DFT results

PBEsol on HSE06 geometries gives the complex formed by Sn substituting for Hf and Sn substituting for Hf in monoclinic hafnium oxide (charge +1, spin 1/2, about C1 symmetry, nucleus: Hf with 7 O at 2.03 to 2.21 Å, 2.18 Å from the atom with the most spin) (remark: the isotropic part lacks core polarization) a ¹⁷⁷Hf isotropic hyperfine parameter a_iso of -10.5 MHz and an axial part (A∥ − A_iso)/2 of the ¹⁷⁷Hf hyperfine tensor of -0.31 MHz.

hybrid DFT (HSE06) gives the complex formed by C substituting for O and N substituting for O in ordered Hf0.5Zr0.5O2 in Pc (polar orthorhombic phase, Hf and Zr in alternate (001) planes, charge 0, spin 1/2, on the O site with 2 Hf and 2 Zr at a mean 2.19 Å and the O site with 2 Hf and 2 Zr at a mean 2.19 Å, about C1 symmetry, nucleus: Hf with 6 O at 2.02 to 2.26 Å and 1 N at 2.56 Å, 3.6 Å from the atom with the most spin) (remark: the isotropic part lacks core polarization) a ¹⁷⁷Hf isotropic hyperfine parameter a_iso of 29.1 MHz and an axial part (A∥ − A_iso)/2 of the ¹⁷⁷Hf hyperfine tensor of 2.73 MHz.